DFT results

Within PBEsol, Cd3In3P3Se2S [Cm] (at 0.5 GPa) is found to have a lowest optical phonon at the zone centre (negative if imaginary) of 42.04 cm⁻¹.